First-principles data

r2SCAN gives phosphorus incorporated on the arsenic sublattice (PAs) (site 1 of 2) in Sc8GeAs5 (space group I-4, no. 82) (sublattice concentration 1/10) a unit-cell parameter a of 8.147 Å, a lattice constant c of 8.169 Å, an average of the 8 shortest interatomic distances from the doping site of 2.785 Å and a lattice volume change on a per-atom basis of -0.672 %.

mBEEF predicts that HoFe3B2 (space group P6/mmm, no. 191) has a D(E) averaged from about 0.4 eV below to about 0.4 eV above EF of 1.017 states/eV per atom, a spin polarisation of the electronic states near the Fermi level of -74.44 % and a highest spin magnetic moment among all atomic sites of 3.448 Bohr magnetons.

PBEsol gives a (100) slab of BaAl2Te4 (space group P4/nbm, no. 125) (t_film = 16.9 Å) a calculated minimum direct band gap of 1.702 eV.

r2SCAN gives a (110) slab of AgCu3 (space group P4/mmm, no. 123) (t_film = 11.4 Å) a mean nearest-neighbour distance of 2.501 Å, a film thickness (nucleus to nucleus) of 9.867 Å and a shortest interatomic distance of 2.420 Å.

N12 gives selenium incorporated on the sulfur sublattice (SeS) in Nb3S (space group C2, no. 5) (sublattice concentration 1/8) a D(E) averaged from about 0.4 eV below to about 0.4 eV above EF of 0.672 states/eV per atom.

HISS predicts that Ca2YAl9 (space group R-3m) (remark: doubtful) has a D(E) averaged from about 0.4 eV below to about 0.4 eV above EF of 0.319 states/eV per atom.

TM predicts that Cr6N2AsP (space group I-42m, no. 121) (remark: doubtful: it includes the strain energy of another functional's geometry) has an energy relative to the composition-weighted average of Cr3NAs and Cr3NP in their I4/mcm forms of 17.23 meV per atom.

SCAN gives SrRhO6At (space group P312, no. 149) (remark: doubtful: it includes the strain energy of another functional's geometry) a heat of formation of -1.36 eV per atom.

r2SCAN+rVV10 predicts that lead incorporated on the sodium sublattice (PbNa) in CsRbNa2S2 (space group P4mm, no. 99) (sublattice concentration 1/8) has an energy of substitution of 2.99 eV.

r2SCAN+D3(BJ)-ATM+SOC predicts that a (010) slab of Ti6WIr5 (space group Cmmm, no. 65) (t_film = 6.4 Å) has a vacuum work function of 4.53 eV.

HSE06 gives a (010) slab of In3SbS6 (space group P21/m, no. 11) (t_film = 7.7 Å) an E_vac − E_CBM of 3.98 eV.

mBEEF predicts that SnGeSi2O8 (space group P2/m, no. 10) has a calculated largest Eg near the Fermi energy of 3.293 eV and a calculated energy gap between occupied and unoccupied states of 3.293 eV.

HSE06 gives a (100) slab of Mg2AuGaSe4 (space group I-42m, no. 121) (t_film = 5.9 Å) a mean nearest-neighbour distance of 2.380 Å, a film thickness (nucleus to nucleus) of 6.442 Å and a shortest interatomic distance of 2.305 Å.

HSE06 gives Ti2NbFe (space group Cmmm, no. 65) a D(E) averaged from about 0.4 eV below to about 0.4 eV above EF of 0.547 states/eV per atom.

MACE-MPA-0 (machine-learned potential) predicts that NiPdAu4Sn8 (space group C2/m) has a heat of formation of -0.20 eV per atom.

PET-OMat-S (machine-learned potential) gives Ag2SiTe3 (space group Cmc21, no. 36) a VRH shear modulus G of 12.76 GPa, a Hill Young's modulus EH of 34.41 GPa, an isotropic Poisson ratio (VRH) of 0.348, a longitudinal wave velocity of the polycrystalline aggregate of 3.146 km/s, a shear sound speed (polycrystalline) of 1.518 km/s and a θD from the mean sound velocity of 161.2 K.

r2SCAN predicts that a (010) slab of monoclinic wolframite-type CuWO4 (space group P2/c, no. 13) (t_film = 11.0 Å) (remark: not the ground state) has a highest spin magnetic moment among all atomic sites of 0.709 Bohr magnetons.

r2SCAN gives the (100) surface of Ga6PAs5 (space group C2) (11.9 Å film) an E_vac − E_CBM of 3.99 eV.

WC predicts that a neutral Sc vacancy (14-fold site) in Sc3RuAg2 (space group P4/mmm) (24-atom cell, from the pure elements) (remark: doubtful: it includes the strain energy of another functional's geometry) has an energy of formation of 2.21 eV.

r2SCAN gives the (11-20) surface of SrCuBi (space group P-6m2) (13.6 Å film) a VBM depth below vacuum of 3.38 eV.

PET-OMat-S (machine-learned potential) predicts that indium incorporated on the aluminum sublattice (InAl) in HfRh4Zn2Al (space group P4/mmm, no. 123) (sublattice concentration 1/4) has an energy of substitution of 1.40 eV.

r2SCAN gives Ti4GeN3 (space group P63/mmc, no. 194) a D(E) averaged from about 0.4 eV below to about 0.4 eV above EF of 0.455 states/eV per atom.

r2SCAN+rVV10+SOC gives the (110) surface of HfZr3Au2 (space group P4mm) (6.9 Å film) (remark: doubtful: it includes the strain energy of another functional's geometry) a surface energy σ of 2.10 J m-2.

PBEsol gives a (100) slab of Sr2Pd2Ga (space group Fdd2, no. 43) (t_film = 10.1 Å) a surface energy σ of 0.94 J m-2.